Calculations on a thin film exposing the (100) face of AgCu2Sn (approximately 9 Å thick, indexed in the unit cell of the ordered structure) with PBEsol yield a work function φ of 4.59 eV.